DFT results

r2SCAN meta-GGA run on Cu1 Pd12 Sn3 [P4/mmm], 119Sn Mössbauer parameters finished: mean isomer shift against CaSnO3 or SnO2 = 1.63 mm/s
r2SCAN meta-GGA run on Cu2 Ti2 Zn1 [I4/mmm] finished: volume = 14.1 Å³/atom
r2SCAN meta-GGA run on Rh6In2C [Fm-3m] finished: unscreened plasma energy of free electrons = 4.44 eV, lowest plasmon = 21.70 eV, plasmonic quality −ε1/ε2 at 633 nm = 0.24, sunlight absorbed by an opaque piece = 36 %, daylight through a 10 nm film = 19 %, mean interband ε2 from 800 to 2500 nm = 42
r2SCAN meta-GGA run on Au2 Ca1 Sn1 [P6_3/mmc] finished: field gradient Vzz (Ca) = -0.23 ×10²¹ V/m², field gradient's asymmetry (Ca) = 0.00, quadrupole coupling size (Ca) = 0.231 MHz, highest NQR line (Ca) = 0.050 MHz, field gradient Vzz (Sn) = 9.13 ×10²¹ V/m², field gradient's asymmetry (Sn) = 0.00
r2SCAN meta-GGA run on Co1 Ir1 Sc1 Ti1 [F-43m] finished: energy of formation = -0.73 eV/atom
r2SCAN meta-GGA run on Fe1 Mn1 N2 [I-42d] finished: electrons per atom (filled shells, Mn 3d) = 5.2, band centre from the Fermi level (filled shells, Mn 3d) = -3.48 eV, electrons per atom (filled shells, Fe 3d) = 6.1, band centre from the Fermi level (filled shells, Fe 3d) = -3.74 eV, electrons per atom (filled shells, N 2p) = 4.3, band centre from the Fermi level (filled shells, N 2p) = -4.72 eV
r2SCAN shifted to the HSE06 gap run on Na1 Pa1 S6 Sc2 [R3] finished: refractive index at 589 nm (across c) = 2.73, refractive index at 589 nm (along c) = 2.71
r2SCAN meta-GGA run on Ag2 Al1 Mg2 Zn5 [P4/mbm] finished: states at the Fermi level = 0.27 per eV per atom